Calculated properties

We ran hybrid DFT (HSE06) on an O vacancy near the interface of a Hf₀.₅Zr₀.₅O₂ and SiO₂ bilayer on Si(001), Hf₀.₅Zr₀.₅O₂ outermost (4.6 Å into the amorphous Hf0.5Zr0.5O2 from interface 2, the first interface of SiO2 with Hf0.5Zr0.5O2, at a site bonded to 2 Hf + 1 Zr) (remark: one site in one model; one charge is only metastable; the glass itself may hold the carrier; a nearby site is lower; a lower state of another sort isn't counted; not converged with the cell's size; a lower structure may be missing; this method missed its lab check; includes rebonding) and found that its 1D configuration coordinate offset ΔQ, charge states +2/0 is 17.9 amu^½ Å. We ran DFT (r2SCAN) on the W_Hf–Hᵢ pair in ordered Hf₀.₅Zr₀.₅O₂ (space group Pc) (total magnetic moment 1 μB for q = +2 and 2 μB for q = +1, metastable configuration at q = +2) (remark: the pair isn't bound at some charges) and found that its mass-weighted lattice relaxation ΔQ between the +2 and +1 charge states is 1.28 amu^½ Å and its largest shift in atomic position between the relaxed +2 and +1 charge states is 0.09 Å. We ran HISS on the B_Si–Siᵢ pair in Si (spin state with total moment 0 μB for defect charge +1 and 1 μB for defect charge 0) (remark: one charge is never the lowest (negative U)) and found that its mass-weighted lattice relaxation ΔQ between the +1 and 0 charge states is 4.71 amu^½ Å and its largest shift in atomic position between the relaxed +1 and 0 charge states is 0.58 Å. We ran hybrid DFT (HSE06) on Zr on Ga's site next to a vacancy of Ga in β-Ga2O3 (space group C2/m) (on the Ga site with 4 O neighbours at a mean 1.84 Å and the Ga site with 4 O neighbours at a mean 1.84 Å, net spin 2 μB at charge +2 and 1 μB at charge +1) (remark: the same atoms are lower as another defect; one charge is never the lowest (negative U); the pair isn't bound at some charges) and found that its mass-weighted lattice relaxation ΔQ between the +2 and +1 charge states is 6.90 amu^½ Å and its largest shift in atomic position between the relaxed +2 and +1 charge states is 0.68 Å. When an As atom occupying a Si lattice site paired with a vanadium atom occupying a Si lattice site in 4H-SiC (at the h site of Si and the k site of Si, spin moment 1 μB in charge state +1 and 2 μB in charge state 0) is calculated with DFT (r2SCAN), the mass-weighted lattice relaxation ΔQ between the +1 and 0 charge states is 0.62 amu^½ Å and the largest shift in atomic position between the relaxed +1 and 0 charge states is 0.06 Å. We ran HISS on Ni_Hf in hafnon (HfSiO₄) (spin state with total moment 3 μB for defect charge +1 and 2 μB for defect charge 0) and found that its mass-weighted lattice relaxation ΔQ between the +1 and 0 charge states is 1.87 amu^½ Å and its largest shift in atomic position between the relaxed +1 and 0 charge states is 0.12 Å. When the Hf_Si–Fᵢ pair in quartz (SiO₂) (space group P3₂21) (total magnetic moment 1 μB for q = 0 and 0 μB for q = -1, metastable configuration at q = 0) is calculated with HISS, the mass-weighted lattice relaxation ΔQ between the 0 and -1 charge states is 3.89 amu^½ Å and the largest shift in atomic position between the relaxed 0 and -1 charge states is 0.36 Å. When the Li_Ga–Zn_Ga pair in GaN (spin state with total moment 1 μB for defect charge -2 and 0 μB for defect charge -3) is calculated with HISS (remark: the pair isn't bound at some charges), the mass-weighted lattice relaxation ΔQ between the -2 and -3 charge states is 1.88 amu^½ Å and the largest shift in atomic position between the relaxed -2 and -3 charge states is 0.19 Å. We ran DFT (r2SCAN) on N on O's site in bixbyite In2O3 (space group Ia-3) (net spin 0 μB at charge +5 and 1 μB at charge +4) (remark: it has rearranged away from the named sites; an unsure charge correction; one charge would lose its carrier to a band; the same atoms are lower as another defect) and found that its mass-weighted lattice relaxation ΔQ between the +5 and +4 charge states is 3.69 amu^½ Å and its largest shift in atomic position between the relaxed +5 and +4 charge states is 0.37 Å. We ran DFT (r2SCAN) on the C_O–Sn_Hf pair in monoclinic HfO₂ (O site type: 3 × Hf at mean 2.08 Å, spin polarization 1 μB at q = +3 and 0 μB at q = +2) (remark: it has rearranged away from the named sites; one charge is never the lowest (negative U)) and found that its mass-weighted lattice relaxation ΔQ between the +3 and +2 charge states is 2.49 amu^½ Å and its largest shift in atomic position between the relaxed +3 and +2 charge states is 0.26 Å. We ran hybrid DFT (HSE06) on H_i close to the Ge(110)–GeO₂ boundary (0.9 Å deep in the amorphous GeO₂ measured from interface #2, number of O bonds 1 for charge +1 e and 1 for charge -1 e) (remark: one site in one model; a metastable level; includes a wider rearrangement of the stack; the H stays a proton, with its electrons on the stack's own atoms; this method missed its lab check) and found that its 1D configuration coordinate offset ΔQ, charge states 0/-1 is 13.8 amu^½ Å. We ran DD-r2SCAN on the Mg_Zn–N_O pair in InGaZnO₄ (space group P2/m) (cation-ordered cell, O site with 2 Ga + 2 Zn neighbours and average bond length 2.03 Å, M = 1 μB at charge 0, M = 0 μB at charge -1) (remark: the pair isn't bound at some charges) and found that its mass-weighted lattice relaxation ΔQ between the 0 and -1 charge states is 3.15 amu^½ Å and its largest shift in atomic position between the relaxed 0 and -1 charge states is 0.22 Å. When Pt_Zr in baddeleyite (ZrO₂) (spin state with total moment 0 μB for defect charge -2 and 1 μB for defect charge -3) is calculated with DD-r2SCAN (remark: one charge is never the lowest (negative U)), the mass-weighted lattice relaxation ΔQ between the -2 and -3 charge states is 2.49 amu^½ Å and the largest shift in atomic position between the relaxed -2 and -3 charge states is 0.31 Å. We ran hybrid DFT (HSE06) on interstitial Si near the interface of HfO2/SiO2 on Si(001) (2.6 Å into the amorphous SiO2 from interface 1, the upper (001) face of Si against SiO2, bonded to 2 O at charge +2, bonded to 1 O + 2 Si at charge -2) (remark: one site in one model; one charge is only metastable; includes a wider rearrangement of the stack; the defect moves or rebonds away from this site; its depth differs with its charge; this method missed its lab check; includes rebonding) and found that its 1D configuration coordinate offset ΔQ, charge states +2/0 is 22.0 amu^½ Å. When S on C's site next to a vacancy of C in C (space group Fd-3m) (net spin 0 μB at charge 0 and 1 μB at charge -1) is calculated with DFT (r2SCAN), the mass-weighted lattice relaxation ΔQ between the 0 and -1 charge states is 0.45 amu^½ Å and the largest shift in atomic position between the relaxed 0 and -1 charge states is 0.04 Å. When N_O point defect close to the interface of amorphous Al₂O₃ on amorphous InGa₃Zn₂O₈ (a-InGa₃Zn₂O₈ side, 2.5 Å from interface 1, local coordination 2 Ga + 2 Zn) is calculated with hybrid DFT (HSE06) (remark: one site in one model; the glass itself may hold the carrier; includes a wider rearrangement of the stack; not converged with the cell's size; an unsure charge correction; this method missed its lab check; includes rebonding), the 1D configuration coordinate offset ΔQ, charge states +5/-1 is 40.9 amu^½ Å.